Formula  Space group  Case  Functional  Remark  ΔE_sub [eV]
Al3Cu  I4/mmm, tetragonal  Cd atom occupying an Al lattice site (site 1 of 2), site fraction 1/24  r2SCAN  -  0.60
Pt3CaB  P-6m2, hexagonal  C atom occupying a B lattice site, site fraction 1/6  LDA  doubtful: it includes the strain energy of another functional's geometry  2.89
MnCo2  Fd-3m  Fe substituting for Mn, 1 in 8  PBEsol  -  0.02
MoW2Te6  P-6m2, hexagonal  Cr atom occupying a Mo lattice site, site fraction 1/4  optB88-vdW  doubtful: it includes the strain energy of another functional's geometry  0.70
two-layer pseudowollastonite (monocalcium silicate)  -  Ba atom occupying a Ca lattice site (site 2 of 2), site fraction 1/6  LDA  doubtful: it includes the strain energy of another functional's geometry  0.65
Cu4PdTa  F-43m, cubic  Pt atom occupying a Pd lattice site, site fraction 1/4  PBEsol  -  -0.48
Zr5Ir3  P63/mcm  Ni substituting for Ir, 1 in 12  HSE06  doubtful: it includes the strain energy of another functional's geometry  1.66
TaSe2  P-6m2  Ru substituting for Ta (site 1 of 3), 1 in 16  optB86b-vdW  doubtful: it includes the strain energy of another functional's geometry  0.75
NiO  R-3m  Te substituting for Ni, 1 in 14  PBEsol  -  3.14
Mg2Si  Pnma  As substituting for Si, 1 in 16  LDA  doubtful: it includes the strain energy of another functional's geometry  -1.25
orthorhombic AgCNS  -  Ge atom occupying a S lattice site, site fraction 1/8  r2SCAN  -  2.01
NiTa2O6  P42/mnm  Cd substituting for Ni, 1 in 4  PBEsol  -  -0.73
In3Se4  P-43m, cubic  S atom occupying a Se lattice site, site fraction 1/16  MACE-MPA-0 (machine-learned potential)  -  0.10
wurtzite BP  P63mc  Pt substituting for B, 1 in 36  HSE06  doubtful: it includes the strain energy of another functional's geometry  3.43
Cu3AsS4  P-43m, cubic  Fe atom occupying a Cu lattice site, site fraction 1/12  LDA  doubtful: it includes the strain energy of another functional's geometry  0.17
MoNb2Ta2P5  P-6m2, hexagonal  Hf atom occupying a Ta lattice site, site fraction 1/6  r2SCAN-L  doubtful: it includes the strain energy of another functional's geometry  -0.54